LiBrCl2 [C2/m] | r2SCAN+rVV10 | D_calc: 2.89 g cm⁻³ | decomposition energy (negative if stable): 30 meV atom⁻¹ | cohesive energy per atom: 2.53 eV atom⁻¹
WTeO6 [R-3] | r2SCAN | D_calc: 6.95 g cm⁻³ | decomposition energy (negative if stable): 22 meV atom⁻¹ | cohesive energy per atom: 5.01 eV atom⁻¹